Computed values

Q: What does r2SCAN meta-GGA give for Ta₂V₃Sn (No. 194)?
A: The elastic stiffness constant C11 is 237 GPa, the elastic stiffness constant C12 is 140 GPa, the elastic stiffness constant C13 is 156 GPa, the elastic stiffness constant C33 is 326 GPa and the elastic stiffness constant C44 is 42.2 GPa.

Task: estimate the r2SCAN meta-GGA result for Y₂Ru₂Ga₂C (No. 12).
Answer: elastic stiffness constant C11 204 GPa, elastic stiffness constant C12 72.2 GPa, elastic stiffness constant C13 63.2 GPa, elastic stiffness constant C22 172 GPa, elastic stiffness constant C23 102 GPa and elastic stiffness constant C33 176 GPa

Q: What does r2SCAN meta-GGA give for CsMgCl3·6H2O (C2/c)?
A: The elastic stiffness constant C46 is 0.2 GPa.

Task: estimate the r2SCAN meta-GGA result for Mo₂As₃ (No. 12).
Answer: elastic stiffness constant C11 174 GPa, elastic stiffness constant C12 108 GPa, elastic stiffness constant C13 46.2 GPa, elastic stiffness constant C22 188 GPa, elastic stiffness constant C23 90.6 GPa and elastic stiffness constant C33 287 GPa

Task: estimate the r2SCAN meta-GGA result for Sc₅HfAs₆ (No. 12).
Answer: elastic stiffness constant C11 183 GPa, elastic stiffness constant C12 49.2 GPa, elastic stiffness constant C13 62.5 GPa, elastic stiffness constant C22 184 GPa, elastic stiffness constant C23 62.9 GPa and elastic stiffness constant C33 170 GPa

Task: estimate the r2SCAN+rVV10 result for Ba₅Sb₂P (No. 15).
Answer: elastic stiffness constant C46 1.3 GPa

Task: estimate the r2SCAN+rVV10 result for La₃GaO (No. 221).
Answer: elastic stiffness constant C11 145 GPa, elastic stiffness constant C12 40.3 GPa and elastic stiffness constant C44 34.0 GPa

Q: What does r2SCAN+U give for Ca₂Cr₃O₈ (No. 2)?
A: The elastic stiffness constant C11 is 268 GPa, the elastic stiffness constant C12 is 114 GPa, the elastic stiffness constant C13 is 84.4 GPa, the elastic stiffness constant C22 is 253 GPa, the elastic stiffness constant C23 is 78.9 GPa and the elastic stiffness constant C33 is 221 GPa.

Q: What does r2SCAN meta-GGA give for La2Ir2Pt2P3 (I-4m2)?
A: The elastic stiffness constant C11 is 273 GPa, the elastic stiffness constant C12 is 119 GPa, the elastic stiffness constant C13 is 110 GPa, the elastic stiffness constant C33 is 273 GPa, the elastic stiffness constant C44 is 67.9 GPa and the elastic stiffness constant C66 is 89.9 GPa.

Task: estimate the r2SCAN+rVV10 result for Ho(OH)₂Cl (No. 11).
Answer: elastic stiffness constant C44 37.3 GPa, elastic stiffness constant C55 15.9 GPa, elastic stiffness constant C66 59.6 GPa, elastic stiffness constant C15 -17.9 GPa, elastic stiffness constant C25 9.9 GPa and elastic stiffness constant C35 -8.3 GPa

Task: estimate the r2SCAN+rVV10 result for RbAgSe4 (P212121).
Answer: elastic stiffness constant C11 50.8 GPa, elastic stiffness constant C12 13.3 GPa, elastic stiffness constant C13 9.3 GPa, elastic stiffness constant C22 28.4 GPa, elastic stiffness constant C23 12.9 GPa and elastic stiffness constant C33 32.3 GPa

Task: estimate the r2SCAN+rVV10 result for (N₂H₅)₄(P₄O₁₂) (No. 2).
Answer: elastic stiffness constant C45 1.5 GPa, elastic stiffness constant C46 0.2 GPa and elastic stiffness constant C56 3.9 GPa